Simulation summary

Rb3In2Bi3 (space group Cmcm, No. 63) by r²SCAN+rVV10 -> average volume per atom 38.2 Å³ per atom